Simulation summary

GGA-PBEsol run on Ag2MgSiSe4 in I-42m (remark: doubtful) finished: static relative permittivity = 10.1
GGA-PBEsol run on BaPbBO3Br in P3, +1.2% biaxial strain in the (0001) plane finished: static relative permittivity = 9.7
GGA-PBEsol run on Ga2AlP2As in Cm, -0.8% uniaxial strain along [100] finished: static relative permittivity = 12.6
GGA-PBEsol run on AlGa3P2As2 in R3m, (11-20) biaxial strain, ε = +3% (remark: doubtful) finished: static relative permittivity = 14.2
GGA-PBEsol run on SrHfO3 (strontium hafnate) in Cmcm, (001) biaxial strain, ε = -1% finished: static relative permittivity = 40.4 [expt.: unstrained SrHfO3 (Pnma): static permittivity = 31 (ceramic, at 1 MHz)]
GGA-PBEsol run on AlCaNO in Pmc2_1 finished: static relative permittivity = 9.6
r2SCAN meta-GGA run on Zn3CdMg2O6 in P3m1, (10-10) biaxial strain, ε = -0.8% finished: static relative permittivity = 17.4
GGA-PBEsol run on Cu3K2RbAs2 in R-3m (remark: doubtful) finished: static relative permittivity = 12.1